| Compound | System | Functional | Remark | Result |
|---|---|---|---|---|
| amorphous-phase TiSi₂O₆ | one HCl molecule, at one cell's bottleneck, in a ring of 3 Ti, 3 Si and 6 O atoms, centred 2.05 Å from the nearest atom of the undisturbed glass, closest contact H to O 2.16 Å | rev-vdW-DF2 on r²SCAN+rVV10 geometries | not checked against measurements; a learned potential made the glass; for the intact gas, which may also react with the glass | overall permeation barrier along the optimal minimum-energy path (MEP) through the glass, referenced to the isolated gas species 1.65 eV; diffusion barrier (highest point on the lowest-barrier path through the glass, relative to the lowest-energy site) 2.06 eV |
| amorphous-phase GeS₂ | one CO molecule, at the bottleneck of one simulation cell, centered 2.21 Å from the nearest atom of the unperturbed glass, shortest guest–host contact C···S 2.79 Å | r²SCAN+rVV10 | not checked against measurements; a learned potential made the glass | overall permeation barrier along the optimal minimum-energy path (MEP) through the glass, referenced to the isolated gas species 0.52 eV; diffusion barrier (highest point on the lowest-barrier path through the glass, relative to the lowest-energy site) 0.83 eV; zero-point energy (ZPE) correction to the energy barrier for permeation 0.04 eV |
| amorphous Na2Si2O5 | one triplet O2 molecule, at one cell's bottleneck, in a ring of 4 Na, 2 Si and 6 O atoms, centred 1.42 Å from the nearest atom of the undisturbed glass, closest contact O to O 2.56 Å | rev-vdW-DF2 on r²SCAN+rVV10 geometries | not checked against measurements; a learned potential made the glass; bonds of the glass change; the search can miss sites where the gas takes an electron or reacts | overall permeation barrier along the optimal minimum-energy path (MEP) through the glass, referenced to the isolated gas species 0.83 eV; diffusion barrier (highest point on the lowest-barrier path through the glass, relative to the lowest-energy site) 1.10 eV |
| amorphous-phase In₂O₃ | one He atom, at one cell's bottleneck, in a ring of 5 In and 5 O atoms, centred 1.41 Å from the nearest atom of the undisturbed glass, closest contact He to O 2.04 Å | r²SCAN on r²SCAN+rVV10 geometries | not checked against measurements; a learned potential made the glass; bonds of the glass change | overall permeation barrier along the optimal minimum-energy path (MEP) through the glass, referenced to the isolated gas species 1.82 eV; diffusion barrier (highest point on the lowest-barrier path through the glass, relative to the lowest-energy site) 1.30 eV |